Calculated properties

Ba3SrBiO6 [R-3], at 300 K
functional: r2SCAN
κ$_{ph}$: 1.3 W m⁻¹ K⁻¹
isotopically pure κ$_{ph}$: 1.3 W m⁻¹ K⁻¹
lattice contribution to the thermal conductivity with 100 nm grains: 1.1 W m⁻¹ K⁻¹
lattice heat diffusivity: 0.63 mm²/s
ρc_v: 2.01 MJ/(m³ K)
heat-capacity-weighted mean anharmonic linewidth relative to frequency (%): 6.1

SrAt$_2$ [P$\bar{3}$m1], temp. 300 K
functional: r2SCAN+rVV10
κ$_{ph}$ ∥ a: 1.1 W m⁻¹ K⁻¹
phonon thermal conductivity along b: 1.1 W m⁻¹ K⁻¹
κ$_{lat}$ (c axis): 0.44 W m⁻¹ K⁻¹